Calculated properties

Y2RuO6 in P21/c by DFT-HSE06 -> computed minimum vertical gap between the valence and conduction bands 1.35 eV, computed E_g (with SOC) 1.25 eV
orthorhombic Sc2TiO5 in Cmc2_1, orthorhombic by Boltzmann equation in the hybrid HSE06 -> proportion of lattice thermal conductivity due to interband phonon tunnelling at room temperature (Boltzmann transport, HSE06) 6.97 %, ratio of maximum to minimum directional lattice thermal conductivity at room temperature from the Boltzmann transport equation with HSE06 1.24, lowest principal lattice thermal conductivity (LTC) at room temperature from an HSE06 phonon BTE calculation 7.99 W/m·K, HSE06 average phonon linewidth-to-frequency ratio at room temperature 2.2 %, directionally averaged HSE06 κ_L at room temperature 9.17 W/m·K